First-principles data

Crystal; Theory; Most stable charge with Fermi level in mid gap [e]
P on Se's site beside P on Se's site in the same plane in free-standing monolayer 2H-WSe₂; rev-vdW-DF2; -1
single N adatom on a freestanding 1T-ZrSe₂ monolayer; r2SCAN+rVV10; 0.00